{"compound": "Ac4O4Br3Cl", "space_group": "I4mm", "method": "DFT-r2SCAN", "volumetric mass density [g/cm³]": 7.488, "mean nearest-neighbor separation [Å]": 2.780, "a-axis lattice constant [Å]": 6.073, "unit-cell parameter c [Å]": 15.00, "average nearest-neighbor distance around Br (CN = 18) [Å]": 3.713, "average nearest-neighbor distance around Cl (CN = 18) [Å]": 3.687}
{"compound": "Ru5NiIr5Co", "space_group": "Imm2", "method": "DFT-r2SCAN", "volumetric mass density [g/cm³]": 16.29, "mean nearest-neighbor separation [Å]": 2.634, "a-axis lattice constant [Å]": 3.777, "unit cell dimension b [Å]": 11.22, "unit-cell parameter c [Å]": 7.618, "average nearest-neighbor distance around Ir (CN = 12) [Å]": 2.672}
{"compound": "rocksalt SrO", "space_group": "Fm-3m, cubic", "method": "r2SCAN+rVV10", "volumetric mass density [g/cm³]": 5.032, "mean nearest-neighbor separation [Å]": 2.576, "average nearest-neighbor distance around Sr (CN = 4) [Å]": 2.576, "lab value": "density 5.1 g/cm³ (cubic, 298 K)"}
{"compound": "monoclinic Cu4Ni2SiGeO10", "space_group": "Cm, monoclinic", "method": "DFT-r2SCAN", "volumetric mass density [g/cm³]": 5.092, "mean nearest-neighbor separation [Å]": 1.795, "a-axis lattice constant [Å]": 9.435, "unit cell dimension b [Å]": 6.255, "unit-cell parameter c [Å]": 7.961, "conventional-cell β [°]": 118.6}
{"compound": "monoclinic NbMoAs3", "space_group": "Cm, monoclinic", "method": "DFT-r2SCAN", "volumetric mass density [g/cm³]": 7.532, "mean nearest-neighbor separation [Å]": 2.537, "a-axis lattice constant [Å]": 13.50, "unit cell dimension b [Å]": 3.349, "unit-cell parameter c [Å]": 9.806, "conventional-cell β [°]": 124.6}
{"compound": "monoclinic In8N4P2SbAs", "space_group": "Cm, monoclinic", "method": "DFT-PBEsol", "volumetric mass density [g/cm³]": 6.046, "mean nearest-neighbor separation [Å]": 2.317, "a-axis lattice constant [Å]": 26.47, "unit cell dimension b [Å]": 3.837, "unit-cell parameter c [Å]": 6.695, "conventional-cell β [°]": 94.99}
{"compound": "CaCu3Si2Ge2O12", "space_group": "C2/m", "method": "DFT-HSE06", "volumetric mass density [g/cm³]": 5.862, "mean nearest-neighbor separation [Å]": 1.871, "a-axis lattice constant [Å]": 9.988, "unit cell dimension b [Å]": 7.080, "unit-cell parameter c [Å]": 7.066, "conventional-cell β [°]": 135.0}
{"compound": "monoclinic Co4Ni4CuRu5", "space_group": "Pm, monoclinic", "method": "DFT-PBEsol", "volumetric mass density [g/cm³]": 10.53, "mean nearest-neighbor separation [Å]": 2.484, "a-axis lattice constant [Å]": 4.435, "unit cell dimension b [Å]": 2.573, "unit-cell parameter c [Å]": 14.44, "conventional-cell β [°]": 95.92}
{"compound": "orthorhombic HfTa4Ti3Si4", "space_group": "Amm2, orthorhombic", "method": "DFT-r2SCAN", "volumetric mass density [g/cm³]": 9.992, "mean nearest-neighbor separation [Å]": 2.600, "a-axis lattice constant [Å]": 5.042, "unit cell dimension b [Å]": 8.757, "unit-cell parameter c [Å]": 8.720, "average nearest-neighbor distance around Ti (CN = 15) [Å]": 3.014}
{"compound": "orthorhombic SrCa3MgZn3", "space_group": "Fmmm, orthorhombic", "method": "DFT-r2SCAN", "volumetric mass density [g/cm³]": 3.280, "mean nearest-neighbor separation [Å]": 3.226, "a-axis lattice constant [Å]": 10.69, "unit cell dimension b [Å]": 10.73, "unit-cell parameter c [Å]": 15.12, "average nearest-neighbor distance around Sr (CN = 14) [Å]": 3.526}
{"compound": "orthorhombic Nb6AlSi2C3", "space_group": "Cmcm, orthorhombic", "method": "DFT-r2SCAN", "volumetric mass density [g/cm³]": 6.657, "mean nearest-neighbor separation [Å]": 2.308, "a-axis lattice constant [Å]": 9.493, "unit cell dimension b [Å]": 5.480, "unit-cell parameter c [Å]": 12.98, "average nearest-neighbor distance around Al (CN = 12) [Å]": 2.957}
{"compound": "orthorhombic Ru4Al3Ge3", "space_group": "Cmmm, orthorhombic", "method": "DFT-r2SCAN", "volumetric mass density [g/cm³]": 8.460, "mean nearest-neighbor separation [Å]": 2.557, "a-axis lattice constant [Å]": 4.436, "unit cell dimension b [Å]": 14.10, "unit-cell parameter c [Å]": 4.412, "average nearest-neighbor distance around Al (CN = 14) [Å]": 2.794}
{"compound": "orthorhombic Ti3VN2", "space_group": "Imma, orthorhombic", "method": "DFT-r2SCAN", "volumetric mass density [g/cm³]": 5.193, "mean nearest-neighbor separation [Å]": 2.030, "a-axis lattice constant [Å]": 5.976, "unit cell dimension b [Å]": 6.995, "unit-cell parameter c [Å]": 6.810, "average nearest-neighbor distance around Ti (CN = 3) [Å]": 2.062}
{"compound": "orthorhombic Sr3CaSc2Ag8Ge6", "space_group": "Fmm2, orthorhombic", "method": "DFT-r2SCAN", "volumetric mass density [g/cm³]": 6.376, "mean nearest-neighbor separation [Å]": 2.776, "a-axis lattice constant [Å]": 8.531, "unit cell dimension b [Å]": 8.603, "unit-cell parameter c [Å]": 24.01, "average nearest-neighbor distance around Ca (CN = 12) [Å]": 3.326}
{"compound": "orthorhombic Ir4CoRu4", "space_group": "Imm2, orthorhombic", "method": "DFT-PBEsol", "volumetric mass density [g/cm³]": 17.06, "mean nearest-neighbor separation [Å]": 2.640, "a-axis lattice constant [Å]": 3.762, "unit cell dimension b [Å]": 7.978, "unit-cell parameter c [Å]": 7.991, "average nearest-neighbor distance around Co (CN = 12) [Å]": 2.654}
{"compound": "monoclinic Co4Pd2PtMn2", "space_group": "C2/m, monoclinic", "method": "DFT-PBEsol", "volumetric mass density [g/cm³]": 11.03, "mean nearest-neighbor separation [Å]": 2.505, "a-axis lattice constant [Å]": 11.16, "unit cell dimension b [Å]": 3.649, "unit-cell parameter c [Å]": 5.885, "conventional-cell β [°]": 108.7}
{"compound": "triclinic RaBr4", "space_group": "P-1, triclinic", "method": "DFT-r2SCAN", "volumetric mass density [g/cm³]": 5.040, "mean nearest-neighbor separation [Å]": 2.836, "a-axis lattice constant [Å]": 5.432, "unit cell dimension b [Å]": 8.312, "unit-cell parameter c [Å]": 8.545, "mean nearest-neighbor distance d_NN(Br) [Å]": 2.707}
{"compound": "monoclinic Zn3Hg3Se4Te2", "space_group": "Cm, monoclinic", "method": "DFT-r2SCAN", "volumetric mass density [g/cm³]": 6.796, "mean nearest-neighbor separation [Å]": 2.544, "a-axis lattice constant [Å]": 7.374, "unit cell dimension b [Å]": 12.86, "unit-cell parameter c [Å]": 7.054, "conventional-cell β [°]": 90.31}
{"compound": "Ba3Ni2RuIr3As6", "space_group": "F222", "method": "DFT-r2SCAN", "volumetric mass density [g/cm³]": 8.691, "mean nearest-neighbor separation [Å]": 2.608, "a-axis lattice constant [Å]": 5.813, "unit cell dimension b [Å]": 12.82, "unit-cell parameter c [Å]": 16.98, "average nearest-neighbor distance around Ru (CN = 4) [Å]": 2.437}
{"compound": "monoclinic ordered Hf0.5Ti0.5V5", "space_group": "C2/m, monoclinic", "method": "DFT-PBEsol", "volumetric mass density [g/cm³]": 7.310, "mean nearest-neighbor separation [Å]": 2.499, "a-axis lattice constant [Å]": 8.786, "unit cell dimension b [Å]": 6.034, "unit-cell parameter c [Å]": 6.676, "conventional-cell β [°]": 109.2}
{"compound": "orthorhombic ZrNiIr", "space_group": "Imma, orthorhombic", "method": "DFT-r2SCAN", "volumetric mass density [g/cm³]": 12.41, "mean nearest-neighbor separation [Å]": 2.619, "a-axis lattice constant [Å]": 4.864, "unit cell dimension b [Å]": 5.298, "unit-cell parameter c [Å]": 7.108, "average nearest-neighbor distance around Ni (CN = 6) [Å]": 2.496}
{"compound": "monoclinic In4Al4Se3S5", "space_group": "Pm, monoclinic", "method": "r2SCAN+rVV10", "volumetric mass density [g/cm³]": 3.990, "mean nearest-neighbor separation [Å]": 2.412, "a-axis lattice constant [Å]": 7.986, "unit cell dimension b [Å]": 3.763, "unit-cell parameter c [Å]": 13.36, "conventional-cell β [°]": 90.02}
{"compound": "Al3InO6", "space_group": "Cm", "method": "DFT-r2SCAN", "volumetric mass density [g/cm³]": 4.594, "mean nearest-neighbor separation [Å]": 1.816, "a-axis lattice constant [Å]": 12.25, "unit cell dimension b [Å]": 3.038, "unit-cell parameter c [Å]": 5.813, "conventional-cell β [°]": 102.9}
{"compound": "monoclinic HfVW2O10", "space_group": "Cm, monoclinic", "method": "DFT-r2SCAN", "volumetric mass density [g/cm³]": 6.736, "mean nearest-neighbor separation [Å]": 1.857, "a-axis lattice constant [Å]": 7.700, "unit cell dimension b [Å]": 7.578, "unit-cell parameter c [Å]": 6.619, "conventional-cell β [°]": 104.8}